clean (001) surface of C54-type TiSi2, reaction Ru(tmm)(CO)3 → Ru(CO)3* + tmm* (Ru(tmm)(CO)3 = tricarbonyl(trimethylenemethane)ruthenium) at a full inhibitor layer of bis(dimethylamino)dimethylsilane (bound by SiMe2(NMe2)2 → SiC4H12N* + C2H6N*; 1.3 per nm²), less one molecule per cell,, 1.57 nm² periodic slab model / r2SCAN+rVV10 (remark: not checked against measurements; other bonds change too; the slab has a lower form) / energy of the adsorbed products relative to the separated reactants -3.30 eV
amorphous SiO2 with 4.1 Si-CH3 groups/nm², reaction MoOCl4 → MoOCl4* (with its Mo=O added across a bond of the surface's Si, which opens), 1.45 nm² periodic slab model / optB88-vdW//r2SCAN+rVV10 (remark: r2SCAN+rVV10 missed its lab check on barriers; an unconfirmed saddle; may include the release of crowding strain; one patch of a glass that a learned potential made; the slab may have a lower form) / energy barrier with respect to the adsorbed state 1.40 eV / ΔE‡ relative to the separated reactants 0.57 eV
CaIn (space group Pm-3m, #221), crystal structure from r2SCAN / PBEsol + Boltzmann transport with a constant relaxation time (remark: the same calculation in r2SCAN missed its lab check on Hall coefficients for a constant mean free path; the lattice has imaginary phonons at 295 K in one or more functionals; the mean Hall coefficient's sign depends on the scattering that is assumed) / normal Hall coefficient at 295 K (low field, negative for n-type conduction) -0.025 ×10⁻¹⁰ m³/C
Ru(0001), with a full layer of H in fcc hollows, F atom (bonded to 3 Ru of the surface) of reacted XeF2 (split into Xe (with no bond to the surface), F (on Ru) and HF (with H from the slab, with no bond to the surface)), coverage 0.99 per nm² / RPBE ΔSCF on r2SCAN+rVV10 geometries (remark: its lab check passed, but had no case like this; other products may be lower) / F 1s BE (vs. E_F, one-point calibration to experiment) 682.96 eV
an isolated pair of neutral Mn and Kr atoms, lowest electronic state found / scalar-relativistic r2SCAN / energy of the second-lowest electron configuration found relative to the lowest at r = 0.3 Å 0.37 eV / energy of the second-lowest electron configuration found relative to the lowest at r = 0.35 Å 0.18 eV / energy of the second-lowest electron configuration found relative to the lowest at r = 0.4 Å 0.07 eV / energy of the second-lowest electron configuration found relative to the lowest at r = 0.45 Å 0.37 eV / energy of the second-lowest electron configuration found relative to the lowest at r = 0.5 Å 0.62 eV / energy of the second-lowest electron configuration found relative to the lowest at r = 0.9 Å 0.48 eV
reaction SiH3Cl(a) → SiH2Cl(a) + H(a) on PtSi(011), Si termination, b < a < c axis convention / harmonic transition-state theory on optB88-vdW//rev-vdW-DF2 (remark: the same calculation in rev-vdW-DF2 missed its lab check on barriers) / log10 of the rate constant of the forward reaction in s⁻¹ at 200 °C 7.9 / log10 of the rate constant of the forward reaction in s⁻¹ at 300 °C 8.5 / log10 of the rate constant of the forward reaction in s⁻¹ at 400 °C 8.9 / lg(k_rev/s⁻¹) at 300 °C, site-normalised, unit coverages -1.3 / log10 of the reactive sticking probability at 300 °C -3.3
surface reaction MoOBr3_ads → MoOBr2_ads + Br_ads on single-crystal Mo(111) / harmonic transition-state theory on RPBE//rev-vdW-DF2 / log10 of the rate constant of the forward reaction in s⁻¹ at 200 °C 12.2 / log10 of the rate constant of the forward reaction in s⁻¹ at 300 °C 12.2 / log10 of the rate constant of the forward reaction in s⁻¹ at 400 °C 12.2 / lg(k_rev/s⁻¹) at 300 °C, site-normalised, unit coverages -3.9
reaction WBr5(g) → W(s) + 5/2 Br2(g) / rev-vdW-DF2 (remark: this method missed its lab check, putting depositions too far uphill) / electronic energy change of the reaction, ΔE 3.13 eV / thermodynamic driving force as ΔG of reaction at 200 °C, each gas at 1 bar 2.22 eV / thermodynamic driving force as ΔG of reaction at 300 °C, each gas at 1 bar 2.04 eV / thermodynamic driving force as ΔG of reaction at 400 °C, each gas at 1 bar 1.87 eV
a free-standing (111) film of 5 cation layers cut from polar orthorhombic (Pca21) ZrO2, polar axis c, with 2 × (O replaced by NH) on each face per 46 Å² cell / r2SCAN+rVV10 (remark: not checked against measurements) / average bond length d_avg of O coordinated to 4 metal atoms at the surface with positive polarization charge 2.20 Å / ⟨q_Bader⟩ of O_4c at the positive polar surface -1.35 e
fluorinated (-111) facet of m-HfO2 (θ_F = 18.3 nm⁻²), surface F atom (bonded to Hf; 0.5 Å below the adsorbate-free surface's top heavy atom) beside intact adsorbed EtSH, coverage = 0.76/nm2 / r2SCAN+rVV10 (remark: the surface is metastable, as it has a lower form; a bond of the surface opens) / F–Hf bond length 1.91 Å
a-InGaZnO4 (cooling rate 270 K/ps), In atom (bonded to 6 O; 3.42 Å from the defect) at interstitial H (charge -1; as H on metal; nearest metals Zn at 1.7 Å, In at 1.8 Å, Zn at 2.9 Å, Ga at 3.2 Å and In at 3.4 Å) / HSE06 on r2SCAN geometries (remark: such values missed their lab check, which had only other elements; a learned potential made the glass; usually not the lowest form at this charge; includes a lasting rearrangement of the glass) / ¹¹⁵In quadrupolar coupling constant C_Q -193 MHz
(2×1)-reconstructed Si(100) with each dimer atom capped by a single H compared with amorphous SiO2 bearing 4.1 OH/nm², initial uptake of tricarbonyl(trimethylenemethane)ruthenium after the inhibitor acetic acid (100 Pa; a layer with a one-molecule gap in each cell wherever it stays), precursor pressure at the surface 10 Pa / transition-state theory on ωB97M-V//r2SCAN+rVV10 (no better than guessing on published processes) (remark: r2SCAN+rVV10 missed its lab check on sticking probabilities; first steps on ideal surfaces, not a film's selectivity; one patch of a glass that a learned potential made; the limits are for a further step that takes 1 s or no time; the reference surface relaxed to a lower form; the slab has a lower form; this approach missed its lab check on selectivity; uptake on H-terminated Si is rough) / lower-bound log10 uptake selectivity (rate on H-terminated Si over rate on SiO2) at 250 °C -2.5 / upper limit of log10 selectivity (ratio of uptake rates) for H-terminated Si over SiO2 at 250 °C -0.2
bare α-Al2O3(0001), C atom (bonded to O and 2 C) of intact adsorbed acetone, coverage 0.73 per nm² / r2SCAN+rVV10 / C–O bond length 1.24 Å / minimum bond distance r_min(C–C) 1.48 Å / maximum C–C bond length 1.49 Å / height z (z = 0 at the top heavy atom of the adsorbate-free surface) 3.0 Å
amorphous phase of In-Ga-Zn-O with 1:1:4 cation stoichiometry, O atom (bonded to 1 In and 3 Zn; 3.06 Å from the defect) at an O vacancy (charge 0; the missing O was bonded to 4 Zn; nearest metals Zn at 1.5 Å, Zn at 1.8 Å, Zn at 1.9 Å, Zn at 2.8 Å and Zn at 3.3 Å) / LAK on r2SCAN geometries (remark: such values missed their lab check; a learned potential made the glass) / C_Q(¹⁷O) -1.94 MHz
near-interface Sn_In after H addition in a stack of amorphous Al2O3 on (001)-oriented bixbyite In2O3, 6.6 Å from interface 1, on the bixbyite In2O3 side / r2SCAN meta-GGA (remark: one site in one model; this method missed its lab check) / O-H bond length, charge state +2 0.986 Å / harmonic O-H stretch wavenumber, charge state +2 3315 cm⁻¹ / anharmonic O-H stretch LVM frequency, charge state +2 3036 cm⁻¹ / harmonic ω(O-D) at charge state +2 2414 cm⁻¹ / anharmonic O-D stretching frequency, charge state +2 2266 cm⁻¹
Ti-doped polar orthorhombic Hf0.5Zr0.5O2 (Pca2₁) with Ti on 6.25% of cation sites, film orientation (001), +2% biaxial strain, single quasi-random Hf15Zr15Ti2O64 supercell, lowest unconstrained path located for switching 32 formula units / HSE06 on r2SCAN+rVV10 geometries / computed energy band gap (at the transition state) 4.7 eV
otherwise H-passivated Si(111) surface, reaction SiHCl3(g) → SiHCl2* + Cl* (dissociative adsorption) at two neighbouring top atoms (bare Si and bare Si), 1.15 nm² simulation cell / transition-state theory on HSE06-D3(BJ)//r2SCAN+rVV10 (remark: r2SCAN+rVV10 missed its lab check on barriers) / log k (base 10, s⁻¹) referenced to the adsorbed state, T = 800 °C 10.6 / log k (base 10, s⁻¹) referenced to the adsorbed state, T = 1000 °C 10.9
amorphous Ga-Zn mixed oxide with a molar Ga-to-Zn ratio of 5:1, O atom (bonded to 3 Ga; 2.91 Å from the defect) at interstitial H (charge +1; as a hydroxyl; nearest metals Ga at 2.4 Å, Zn at 2.4 Å, Ga at 2.6 Å, Ga at 3.1 Å and Ga at 3.2 Å) / LAK on r2SCAN geometries (remark: such values missed their lab check; a learned potential made the glass) / C_Q(¹⁷O) 5.46 MHz
CH2CHCCH on the Al/Ir-terminated (110) surface of IrAl / rev-vdW-DF2 (remark: this method missed its lab check on binding energies) / harmonic free energy of adsorption at 10 Pa and 200 °C -1.44 eV / harmonic free energy of adsorption at 10 Pa and 300 °C -1.13 eV / harmonic free energy of adsorption at 10 Pa and 400 °C -0.82 eV
isolated neutral Zn–Zr atom pair, positive sign corresponds to δ+ on Zr, lowest electronic state obtained / scalar-relativistic r2SCAN / dipole moment μ at an interatomic distance of 0.7 Å 4.20 D / dipole moment μ at an interatomic distance of 0.8 Å 4.65 D / dipole moment μ at an interatomic distance of 0.9 Å 5.05 D / dipole moment μ at an interatomic distance of 1 Å 5.30 D / dipole moment μ at an interatomic distance of 1.1 Å 5.37 D / dipole moment μ at an interatomic distance of 1.2 Å 5.29 D
unsupported (100) nanosheet comprising 6 cationic layers of m-Hf0.5Zr0.5O2 (P21/c), Hf and Zr planes interleaved one by one, top and bottom faces each gaining 2 O as peroxide per 27 Å² cell / one-shot HSE06 on r2SCAN+rVV10 orbitals and geometries (remark: not checked against measurements; the k-mesh can miss a band edge) / ionisation potential averaged over the two faces 8.73 eV / E_ea averaged over the two sides 4.33 eV / computed energy band gap (counting any surface states) 4.4 eV
O at the Σ5 (210)[001] symmetric tilt grain boundary in fcc Rh, substituting for Rh 1.0 Å from the boundary plane, one solute atom per 0.81 nm² / r2SCAN meta-GGA (remark: this method missed its lab check; the solute relaxes over 1 Å off that site) / ΔE_seg from a bulk Rh interstitial site (negative = attractive) -1.12 eV
aqueous cleavage of the Si-Si bond of SiF-Si at a corner of a ten-atom cage cut from silicon and capped with H, as on a (111) face (a cluster model of silicon) by F⁻, 3 additional explicit H₂O, etchant at 1 mol L⁻¹, alternative pathway (associative) rather than the lowest found / LC-ωPBE-D3(BJ)/SMD//B3LYP-D4 (remark: this method missed its lab check) / largest free energy barrier at 25 °C measured from the reactants or any preceding minimum 106.4 kJ/mol
tetragonal YC2 (space group I4/mmm, #139), J ∥ [1-10] on (111), single crystal, Fuchs-Sondheimer-type diffuse surfaces with p = 0 / r2SCAN + a Boltzmann size-effect model (remark: not checked against measurements; its bulk resistivity comes from a calculation that missed its lab check) / electrical resistivity as a 5 nm thin film at 295 K 25.7 uOhm cm / electrical resistivity as a 10 nm thin film at 295 K 21.5 uOhm cm / electrical resistivity as a 20 nm thin film at 295 K 19.4 uOhm cm
gas-phase dissociative electron attachment e⁻ + SiH2(OEt) → SiH2 + OEt⁻ / ωB97M-V//ωB97X-D3(BJ) (remark: not checked against measurements) / thermodynamic energy threshold E_thr at 0 K 2.00 eV
180° domain wall on the (11-20) plane in wurtzite BN, armchair 180° wall, a-lattice strained biaxially by +2%, ⊥ P_s / HSE06 on r2SCAN+rVV10 geometries (remark: not checked against measurements; small changes of the gap are unreliable) / computed energy band gap (of a single domain, on the supercell's k-mesh) 6.6 eV / computed energy band gap (with the walls, on the supercell's k-mesh) 6.6 eV / ΔE_v (relative to single domain) -0.03 eV / E_c − E_c(single domain) -0.06 eV
chlorine interstitial (Cl_i) in a-In-Ga-Zn-O with In:Ga:Zn = 1:4:1, charge -1, as a chloride ion, with Cl bonded to Ga at 2.29 Å / r2SCAN meta-GGA (remark: a learned potential made the glass) / largest harmonic vibrational wavenumber with only the defect atoms free to move 288 cm⁻¹ / Bader charge q_Bader of that Cl -0.66 e
dissociation of N2H4* into NH2NH* and H* on N-terminated ε-TaN(10-11) / optB88-vdW//rev-vdW-DF2 (remark: not checked against measurements) / Δ_rE for separately adsorbed species -1.49 eV
isolated neutral Kr–Rb atom pair, lowest-lying state found, rV(r)/(Z_1Z_2) in atomic units / scalar-relativistic r2SCAN (remark: not checked against measurements) / screening function Φ(R = 2.2 Å) 0.000483 / screening function Φ(R = 2.4 Å) 0.000275 / screening function Φ(R = 2.6 Å) 0.000153 / screening function Φ(R = 2.8 Å) 8.46e-05 / screening function Φ(R = 3 Å) 4.68e-05 / screening function Φ(R = 3.25 Å) 2.31e-05
SiI2N(C(CH3)(NCH3))(CH3) on the CoSi2(110) surface terminated by both Co and Si / r2SCAN+rVV10//rev-vdW-DF2 (remark: the same calculation in rev-vdW-DF2 missed its lab check; some starts fell apart, so it may be short-lived) / E_f vs. CH4(g), NH3(g), SiH4(g), HI(g) and H2(g) 0.47 eV
gaseous SnHBr2, name: dibromohydridotin / binary-encounter-Bethe (BEB) theory on Hartree-Fock orbitals with an ωB97M-V threshold (remark: not checked against measurements) / total ionisation cross section σ_ion for 70 eV electrons 12.1 Å² / total ionisation cross section σ_ion for 100 eV electrons 11.2 Å² / total ionisation cross section σ_ion for 200 eV electrons 8.19 Å² / total ionisation cross section σ_ion for 500 eV electrons 4.52 Å² / total ionisation cross section σ_ion for 1000 eV electrons 2.67 Å²
amorphous phase of In-Ga-Zn-O with 3:1:2 cation stoichiometry, O atom (bonded to 3 In and 1 Zn; 2.86 Å from the defect) at interstitial H (charge -1; as H on metal; nearest metals Ga at 1.8 Å, In at 1.8 Å, Zn at 2.9 Å, In at 3.0 Å and In at 3.3 Å) / HSE06 on r2SCAN geometries (remark: such values missed their lab check; a learned potential made the glass; usually not the lowest form at this charge) / C_Q(¹⁷O) 1.54 MHz